Computed values

With r2SCAN+rVV10, we obtain for Sn(NMe2)4 adsorbed on hydroxylated wurtzite ZnO(0001), with 5.6 bridging OH per nm² (undissociated, 0.92 molecules/nm²) (remark: the slab has an unscreened polarization field; a bond of the surface opens) a shortest bond from adsorbate Sn to surface O of 2.11 Å, a shortest bond from adsorbate N to surface Zn of 2.08 Å, a largest change in Sn-N bond length on adsorption of 0.146 Å and a largest change in C-N bond length on adsorption of 0.029 Å.

With rev-vdW-DF2, we obtain for a PtSSe (Se-Pt-S from the bottom) on PtS2 bilayer in AbC BcA stacking (site order bottom to top, uppercase = anion, coherently strained layers) (remark: not checked against measurements; sensitive to the choice of valence shells) an energy relative to AbC AbC stacking of 31.05 meV per unit cell and an interlayer spacing between the facing atomic planes of 3.047 Å.